| crystal | symmetry | theory | harmonic mean of the directional hole effective masses [m_0] |
|---|---|---|---|
| MgPb₄Se₅ | C2/m | r²SCAN | 0.194 |